A Si atom (bonded to C and 3 Cl) of intact adsorbed SiMeCl3 on Ru(0001) with one hcp-bound O atom per four top-layer Ru atoms (2×2 periodicity) (at a coverage of 0.99/nm²) was studied in r²SCAN on r²SCAN+rVV10 geometries (remark: at best metastable, as a reacted form is lower), where its Si Bader charge (ground state) equals 2.83 e, its q_Bader(Si) with the core hole (hole charge included) equals 1.93 e and its ΔN_Bader of the adsorbate (core-hole state minus ground state, overestimates charge transfer) equals 0.61.
gaseous GaMe2(OAc) (name: (acetato)dimethylgallium) was studied in G0W0@ωB97X-D3(BJ)//ωB97X-D3(BJ), where its IE of occupied level 1, numbered from the top with degenerate levels merged equals 10.1 eV.